[DFT-r2SCAN] the Σ13 (111) twist grain boundary in diamond-cubic Si (remark: not checked against measurements): work of separation relative to the crystal's relaxed free surfaces = 2.51 J m-2, ideal brittle fracture energy of the perfect lattice on the GB planes = 3.12 J m-2
[DFT-r2SCAN] (50-51) twin boundary in MoP with the WC structure (remark: not checked against measurements; a lower structure may exist; may depend on the cell's size): work of separation relative to the crystal's relaxed free surfaces = 3.82 J m-2
[DFT-r2SCAN] Σ = 17 [1-10] symmetrical tilt boundary on the (334) plane of b.c.c. W (remark: not checked against measurements): work of separation relative to the crystal's relaxed free surfaces = 5.18 J m-2, ideal brittle fracture energy of the perfect lattice on the GB planes = 7.79 J m-2
[DFT-r2SCAN] Σ21 (541)[-111] symmetric tilt grain boundary in bcc Fe (remark: not checked against measurements; r2SCAN probably overstates its magnetism): work of separation relative to the crystal's relaxed free surfaces = 3.99 J m-2
[DFT-r2SCAN] Σ75 (7-51)[11-2] symmetric tilt grain boundary in rock-salt MgO (remark: not checked against measurements): work of separation relative to the crystal's relaxed free surfaces = 3.24 J m-2, ideal brittle fracture energy of the perfect lattice on the GB planes = 5.50 J m-2
[DFT-r2SCAN] the Σ89 (850)[001] symmetric tilt grain boundary in fcc Rh (remark: not checked against measurements): work of separation relative to the crystal's relaxed free surfaces = 3.90 J m-2, ideal brittle fracture energy of the perfect lattice on the GB planes = 5.51 J m-2
[DFT-r2SCAN] [1-10] asymmetric tilt boundary Σ9 (771)/(-5-57) in fcc-Au (remark: not checked against measurements; a lower structure may exist; may depend on the cell's size): work of separation relative to the crystal's relaxed free surfaces = 1.66 J m-2
[DFT-r2SCAN] (31-42) twin in hcp Hf (remark: not checked against measurements; may depend on the cell's size; the boundary is a wide layer): work of separation relative to the crystal's relaxed free surfaces = 3.20 J m-2
[DFT-r2SCAN] the (30-31) twin boundary in WC-type TaN (remark: not checked against measurements): work of separation relative to the crystal's relaxed free surfaces = 3.74 J m-2, ideal brittle fracture energy of the perfect lattice on the GB planes = 6.25 J m-2
[DFT-r2SCAN] symmetric [010] tilt grain boundary on the (103) plane in beta-tin (remark: not checked against measurements; r2SCAN puts another bulk phase lower; may depend on the cell's size): work of separation relative to the crystal's relaxed free surfaces = 0.69 J m-2
[DFT-r2SCAN] the Σ35 (513)[11-2] symmetric tilt grain boundary in rock-salt TiN (remark: not checked against measurements): work of separation relative to the crystal's relaxed free surfaces = 2.87 J m-2, ideal brittle fracture energy of the perfect lattice on the GB planes = 5.38 J m-2
[DFT-r2SCAN] Σ33(441)[1-10] STGB in an fcc aluminum bicrystal (remark: not checked against measurements): work of separation relative to the crystal's relaxed free surfaces = 1.62 J m-2, ideal brittle fracture energy of the perfect lattice on the GB planes = 2.21 J m-2
[DFT-r2SCAN] the Σ17 (223)[1-10] symmetric tilt grain boundary in bcc Ta (remark: not checked against measurements; may depend on the cell's size): work of separation relative to the crystal's relaxed free surfaces = 4.74 J m-2
[DFT-r2SCAN] (212) twin boundary in rutile SnO2 (remark: not checked against measurements): work of separation relative to the crystal's relaxed free surfaces = 2.57 J m-2, ideal brittle fracture energy of the perfect lattice on the GB planes = 3.98 J m-2
[DFT-r2SCAN] the Σ17 (410)[001] symmetric tilt grain boundary in rock-salt TiC (remark: not checked against measurements): work of separation relative to the crystal's relaxed free surfaces = 2.16 J m-2, ideal brittle fracture energy of the perfect lattice on the GB planes = 4.80 J m-2
[DFT-r2SCAN] (110) interface between twin-related β-Ga2O3 domains (remark: not checked against measurements; a lower structure may exist): work of separation relative to the crystal's relaxed free surfaces = 2.28 J m-2
[DFT-r2SCAN] [1-100]-tilt (11-26) symmetric grain boundary in hexagonal close-packed rhenium (remark: not checked against measurements): work of separation relative to the crystal's relaxed free surfaces = 5.61 J m-2, ideal brittle fracture energy of the perfect lattice on the GB planes = 7.19 J m-2
[DFT-r2SCAN] Σ7 (41-50)[0001] symmetric tilt grain boundary in hcp Zr (remark: not checked against measurements; r2SCAN puts another bulk phase lower; a lower structure may exist; may depend on the cell's size; the boundary is a wide layer): work of separation relative to the crystal's relaxed free surfaces = 3.20 J m-2
[DFT-r2SCAN] rock-salt TaC Σ3 (110)/(114)[1-10] asymmetric tilt grain boundary (remark: not checked against measurements): work of separation relative to the crystal's relaxed free surfaces = 4.58 J m-2, ideal brittle fracture energy of the perfect lattice on the GB planes = 6.10 J m-2
[DFT-r2SCAN] (33-62) twin boundary of WC (WC structure) (remark: not checked against measurements): work of separation relative to the crystal's relaxed free surfaces = 4.68 J m-2, ideal brittle fracture energy of the perfect lattice on the GB planes = 8.75 J m-2
[DFT-r2SCAN] the (11-21)[1-100] symmetric tilt grain boundary in hcp Os (remark: not checked against measurements): work of separation relative to the crystal's relaxed free surfaces = 7.22 J m-2, ideal brittle fracture energy of the perfect lattice on the GB planes = 8.53 J m-2
[DFT-r2SCAN] the Σ37 (610)[001] symmetric tilt grain boundary in fcc Ag (remark: not checked against measurements): work of separation relative to the crystal's relaxed free surfaces = 1.60 J m-2, ideal brittle fracture energy of the perfect lattice on the GB planes = 2.13 J m-2
[DFT-r2SCAN] Σ67 (337)[1-10] symmetric tilt grain boundary in diamond-cubic C (remark: not checked against measurements; a lower structure may exist): work of separation relative to the crystal's relaxed free surfaces = 8.24 J m-2
[DFT-r2SCAN] the Σ17 (334)[1-10] symmetric tilt grain boundary in bcc Nb (remark: not checked against measurements): work of separation relative to the crystal's relaxed free surfaces = 3.96 J m-2, ideal brittle fracture energy of the perfect lattice on the GB planes = 5.08 J m-2